Calculated properties

When Si(NCO)3 → Si(NCO)2 + NCO (gas phase) is calculated with r²SCAN-D4//ωB97X-D3(BJ) (remark: not checked against measurements), the bond strength (BDE, 0 K) is 3.46 eV.
We ran ωB97M-V//ωB97X-D3(BJ) on W(CO)5(N2) → W(CO)4(N2) + CO (gas phase) (remark: not checked against measurements) and found that its bond strength (BDE, 0 K) is 1.83 eV.
We ran ωB97M-V//ωB97X-D3(BJ) on the gas-phase diatomic InS dissociating to In + S (remark: not checked against measurements) and found that its bond strength (BDE, 0 K) is 3.01 eV.
We ran B2GP-PLYP-D3(BJ)//ωB97X-D3(BJ) on the gas-phase dissociation GeH3Ph → GeH3 + Ph (remark: not checked against measurements) and found that its bond strength (BDE, 0 K) is 3.81 eV.
When the gas-phase dissociation Bi(NMe2)3 → Bi(NMe2)2 + NMe2 is calculated with PBE0-D3(BJ)//ωB97X-D3(BJ) (remark: not checked against measurements), the bond strength (BDE, 0 K) is 1.84 eV.
We ran r²SCAN-D4//ωB97X-D3(BJ) on gas-phase GeCl3(NH2) fragmenting into GeCl2(NH2) and atomic chlorine (remark: not checked against measurements) and found that its bond strength (BDE, 0 K) is 3.74 eV.
When the gas-phase dissociation MoCp2Me → MoCpMe + Cp is calculated with r²SCAN-D4//ωB97X-D3(BJ) (remark: not checked against measurements), the bond strength (BDE, 0 K) is 3.98 eV.
When the gas-phase dissociation As(vinyl) → As + C2H3 is calculated with PBE0-D3(BJ)//ωB97X-D3(BJ) (remark: not checked against measurements), the bond strength (BDE, 0 K) is 2.92 eV.